Calculated properties

creedite (Ca3Al2(SO4)(OH)2F8·2H2O) by DFT-HSE06 → theoretical minimum direct band gap 7.82 eV, theoretical SOC-corrected band gap 7.81 eV
FeGeOSe (Pca21) by DFT-r2SCAN → iron electric field gradient (Vzz) 11.8 ×10²¹ V/m², asymmetry parameter of the electric field gradient at Fe 0.53, germanium electric field gradient (Vzz) -12.7 ×10²¹ V/m², asymmetry parameter of the electric field gradient at Ge 0.61, abs(CQ) for Ge 60.1 MHz, highest-frequency Ge NQR line 9.70 MHz
Ba2Pd4AgIn3 (P-4m2) by DFT-r2SCAN → calculated density 7.86 g/cm³
KLiInBr3 (P21/m) by r²SCAN+rVV10 → potassium electric field gradient (Vzz) 0.72 ×10²¹ V/m², asymmetry parameter of the electric field gradient at K 0.60, abs(CQ) for K 1.05 MHz, highest-frequency K NQR line 0.558 MHz, lithium electric field gradient (Vzz) 0.048 ×10²¹ V/m², asymmetry parameter of the electric field gradient at Li 0.71
CsNdZnTe3 (Cmcm) by r²SCAN+rVV10 → elastic stiffness constant C11 50.8 GPa, elastic stiffness constant C12 13.4 GPa, elastic stiffness constant C13 8.4 GPa, elastic stiffness constant C22 25.5 GPa, elastic stiffness constant C23 10.2 GPa, elastic stiffness constant C33 64.3 GPa
Ti3Nb3Bi2 (R32) by DFT-r2SCAN → Fermi-level density of states g(EF) in the presence of SOC 1.03 per eV per atom
Cr3S4 (Fd-3m) by DFT-r2SCAN → reflectance dip wavelength 460 nm, reflectance R(λ_dip) 21 %
TiZn2Al (P4/mmm) by DFT-r2SCAN → formation energy from the elements -0.4 eV per atom
Fe14CoZn (Cmmm) by DFT-r2SCAN → total magnetic moment per atom 2.4 μB per atom
Pb2OICl (Cmme) by r²SCAN+rVV10 → formation energy from the elements -1.2 eV per atom
Pt2HfSi (Cmcm) by DFT-r2SCAN → imaginary part of the interband dielectric function at 0.5 eV 16, imaginary part of the interband dielectric function at 0.75 eV 12, imaginary part of the interband dielectric function at 1 eV 11, imaginary part of the interband dielectric function at 1.25 eV 10, imaginary part of the interband dielectric function at 1.5 eV 12, imaginary part of the interband dielectric function at 2 eV 18
NaLi4Cl5 (C2/m) by DFT-r2SCAN → nearest-neighbour Li–Cl distance 2.52 angstrom, nearest-neighbour Na–Cl distance 2.70 angstrom
MgCu5Ge2 (P4/mmm) by DFT-r2SCAN → imaginary part of the interband dielectric function at 0.5 eV 28, imaginary part of the interband dielectric function at 0.75 eV 47, imaginary part of the interband dielectric function at 1 eV 29, imaginary part of the interband dielectric function at 1.25 eV 23, imaginary part of the interband dielectric function at 1.5 eV 21, imaginary part of the interband dielectric function at 2 eV 24
CuZnGa (F-43m) by DFT-r2SCAN → formation energy from the elements 0.0 eV per atom
AsIF3 (Pc) by r²SCAN+rVV10 → plasma energy ħω_p 3.62 eV, root-mean-square Fermi velocity 10.5 ×10⁵ m/s, resistivity–mean free path product (ρλ) 42.6 ×10⁻¹⁶ Ω m², largest principal plasma frequency 5.73 eV, electrical resistivity times electron mean free path (ρ·λ) for transport along the best axis 19.6 ×10⁻¹⁶ Ω m²
La2Co3RuGe4 (P-4m2) by DFT-r2SCAN → formation energy from the elements -0.6 eV per atom
Fr4PuO5 (I4) by r²SCAN+rVV10 → V/N 25 A^3/atom
Ca5Ge3O11 (P-1) by DFT-r2SCAN → average QTAIM atomic volume of Ca 12.1 Å3, average QTAIM atomic volume of Ge 8.1 Å3, average QTAIM atomic volume of O 15.9 Å3
Cs2Th(BO3)2 (R-3m) by r²SCAN shifted to the HSE06 gap → refractive index perpendicular to the c axis at 589 nm 1.77, RI at 589 nm (along c) 1.68
CoGe (P6/mmm) by DFT-r2SCAN → (ρλ)_max (worst transport axis) 48.4 ×10⁻¹⁶ Ω m²
V6BC3 (P21/m) by DFT-r2SCAN → V 3d partial density of states at the Fermi level per eV per V atom 0.79, B 2p partial density of states at the Fermi level per eV per B atom 0.076, C 2p partial density of states at the Fermi level per eV per C atom 0.076
Ca3Ni2Ge4 (C2/m) by DFT-r2SCAN → imaginary part of the interband dielectric function at 3 eV 13, imaginary part of the interband dielectric function at 5 eV 6.6
Y4Rh2Cu (R-3m) by DFT-r2SCAN → Y 4d orbital occupancy per atom 2.0, barycentre of the filled part of the Y 4d band referenced to the Fermi energy -2.09 eV, Rh 4d orbital occupancy per atom 8.4, barycentre of the filled part of the Rh 4d band referenced to the Fermi energy -2.59 eV, Cu 3d orbital occupancy per atom 9.7, barycentre of the filled part of the Cu 3d band referenced to the Fermi energy -3.33 eV
BaPt2As2 (P21/m) by DFT-HSE06 → theoretical electronic band gap 0.0 eV